CoCNO2H5Cl2 in C2/c | r2SCAN+rVV10 | unit-cell parameter a: 7.526 Å | lattice parameter b: 11.29 Å | c-axis lattice parameter: 6.803 Å
cubic Ti3Pt in Pm-3n, cubic, Pb(Ti) defect, 1 out of 24 | r2SCAN+SOC | substitution energy E_sub: 1.20 eV